Computed values

Within r2SCAN meta-GGA, cubic ZnMg3S4 (Pm-3m) (-2.25% equibiaxial strain in (001)) (remark: without LO-TO splitting) is found to have a maximum zone-center phonon frequency (no LO-TO splitting) of 360 cm⁻¹.